## Pca2₁ ZrO2 with 6.25% La on cation sites, compensated by vacancies on 1.56% of O sites, (001) film at +1% biaxial strain, one quasi-random Zr30La2O63 cell, uniform polarization reversal with the polar and spacer layers swapping roles
r2SCAN+rVV10 results
remark: this method missed its lab check; real films switch at far lower fields
intrinsic coercive field for forward switching, from the steepest slope of the energy path: 8.4 MV/cm
intrinsic coercive field for backward switching, from the steepest slope of the energy path: 18.0 MV/cm

## wurtzite-type AlN with magnesium substituted on 16.7% and titanium on 16.7% of the cation sites, (0001) film at +3% biaxial strain, one quasi-random Al32Mg8Ti8N48 cell, uniform polarization reversal through the layered hexagonal structure
DFT (PBEsol) results
remark: the same calculation in r2SCAN+rVV10 missed its lab check; real films switch at far lower fields
intrinsic coercive field for forward switching, from the steepest slope of the energy path: 6.9 MV/cm
intrinsic coercive field for backward switching, from the steepest slope of the energy path: 6.6 MV/cm

## orthorhombic Pca21 ZrO2 in which Al atoms clustered next to one another take 12.5% of the metal sites and 3.12% of the O atoms are removed to balance the charge, stress-free, Zr28Al4O62 cell, uniform polarization reversal with the polar and spacer layers swapping roles
r2SCAN meta-GGA results
remark: the same calculation in r2SCAN+rVV10 missed its lab check; real films switch at far lower fields
intrinsic coercive field for forward switching, from the steepest slope of the energy path: 5.1 MV/cm
intrinsic coercive field for backward switching, from the steepest slope of the energy path: 6.7 MV/cm

## Pca2₁ ZrO2 with 6.25% In on cation sites, compensated by vacancies on 1.56% of O sites, (111) film at 0% biaxial strain, one quasi-random Zr30In2O63 cell, uniform polarization reversal with the polar and spacer layers swapping roles
r2SCAN+rVV10 results
remark: this method missed its lab check; real films switch at far lower fields
intrinsic coercive field for forward switching, from the steepest slope of the energy path: 8.2 MV/cm
intrinsic coercive field for backward switching, from the steepest slope of the energy path: 7.7 MV/cm

## wurtzite-type AlN with magnesium substituted on 16.7% and zirconium on 16.7% of the cation sites, (0001) film at +3% biaxial strain, one quasi-random Al32Mg8Zr8N48 cell, uniform polarization reversal through the layered hexagonal structure
r2SCAN+rVV10 results
remark: this method missed its lab check; real films switch at far lower fields
intrinsic coercive field for forward switching, from the steepest slope of the energy path: 11.7 MV/cm
intrinsic coercive field for backward switching, from the steepest slope of the energy path: 10.9 MV/cm

## Pca2₁ HfO2 with 6.25% Ca on cation sites, compensated by vacancies on 3.12% of O sites, (001) film at +2% biaxial strain, one quasi-random Hf30Ca2O62 cell, uniform polarization reversal with oxygen crossing the cation planes, through Pbcm
DFT-LDA results
remark: the same calculation in r2SCAN+rVV10 missed its lab check; real films switch at far lower fields
intrinsic coercive field for forward switching, from the steepest slope of the energy path: 18.3 MV/cm
intrinsic coercive field for backward switching, from the steepest slope of the energy path: 18.3 MV/cm

## polar orthorhombic (Pca21) HfO2 with La on 6.25% of the cation sites and H on 3.12% of the anion sites, stress-free, one quasi-random Hf30La2O62H2 cell, uniform polarization reversal with oxygen crossing the cation planes, through Pbcm
DFT (PBEsol) results
remark: the same calculation in r2SCAN+rVV10 missed its lab check; real films switch at far lower fields
intrinsic coercive field for forward switching, from the steepest slope of the energy path: 17.9 MV/cm
intrinsic coercive field for backward switching, from the steepest slope of the energy path: 17.9 MV/cm

## polar orthorhombic (Pca21) ZrO2 with Eu on 6.25% of the cation sites and compensating vacancies on 1.56% of the O sites, stress-free, one quasi-random Zr30Eu2O63 cell, uniform polarization reversal through the tetragonal structure
DFT (PBEsol) results
remark: the same calculation in r2SCAN+rVV10 missed its lab check; real films switch at far lower fields
intrinsic coercive field for forward switching, from the steepest slope of the energy path: 7.0 MV/cm
intrinsic coercive field for backward switching, from the steepest slope of the energy path: 5.4 MV/cm

## Pca2₁ HfO2 with 6.25% Na on cation sites, compensated by vacancies on 4.69% of O sites, stress-free, one quasi-random Hf30Na2O61 cell, uniform polarization reversal through the tetragonal structure
r2SCAN meta-GGA results
remark: the same calculation in r2SCAN+rVV10 missed its lab check; the tetragonal structure is distorted; real films switch at far lower fields
intrinsic coercive field for forward switching, from the steepest slope of the energy path: 10.6 MV/cm
intrinsic coercive field for backward switching, from the steepest slope of the energy path: 12.6 MV/cm

## orthorhombic Pca2_1 ZrO2:Sr (3.12% of cation sites) with compensating vacancies on 1.56% and additional uncompensated vacancies on 3.12% of the O sites, stress-free, one quasi-random Zr31SrO61 cell, uniform polarization reversal through the tetragonal structure
r2SCAN meta-GGA results
remark: the same calculation in r2SCAN+rVV10 missed its lab check; real films switch at far lower fields
intrinsic coercive field for forward switching, from the steepest slope of the energy path: 7.4 MV/cm
intrinsic coercive field for backward switching, from the steepest slope of the energy path: 2.9 MV/cm

## cation-codoped polar orthorhombic ZrO2 containing Y (6.25% of cation sites) and V (6.25% of cation sites), stress-free, one quasi-random Zr28Y2V2O64 cell, uniform polarization reversal through the tetragonal structure
r2SCAN+rVV10 results
remark: this method missed its lab check; the path passes a structure below both polar states; probably an upper bound; real films switch at far lower fields
intrinsic coercive field for forward switching, from the steepest slope of the energy path: 10.3 MV/cm
intrinsic coercive field for backward switching, from the steepest slope of the energy path: 10.7 MV/cm

## wurtzite Al0.75Sc0.25N with substitutional Be (8.33% of cations) and substitutional O (8.33% of anions), stress-free, one quasi-random Al32Sc12Be4N44O4 cell, uniform polarization reversal through the layered hexagonal structure
DFT (PBEsol) results
remark: the same calculation in r2SCAN+rVV10 missed its lab check; real films switch at far lower fields
intrinsic coercive field for forward switching, from the steepest slope of the energy path: 12.3 MV/cm
intrinsic coercive field for backward switching, from the steepest slope of the energy path: 11.8 MV/cm

## cation-codoped polar orthorhombic Hf0.5Zr0.5O2 containing La (6.25% of cation sites) and W (3.12% of cation sites), stress-free, one quasi-random Zr15Hf14La2WO64 cell, uniform polarization reversal with the polar and spacer layers swapping roles
r2SCAN+rVV10 results
remark: this method missed its lab check; real films switch at far lower fields
intrinsic coercive field for forward switching, from the steepest slope of the energy path: 8.6 MV/cm
intrinsic coercive field for backward switching, from the steepest slope of the energy path: 9.1 MV/cm